Calculated properties

r2SCAN gives Sc8AsP3S4 in #166 a volume of 18.5 Å³ per atom.

LDA gives V4GaGe in P4/mmm an energy of formation of -0.31 eV per atom.